When ScGaN₂ (R3̄m, no. 166) is calculated with r²SCAN+rVV10, the computed E_gap is 1.24 eV.